First-principles data

Formula	Symmetry	Theory	Calculated bandgap energy [eV]
AuSi7(P2O7)8	P-1	r2SCAN	1.08
MgZn3Al4B4O16	Pm	HSE06	6.63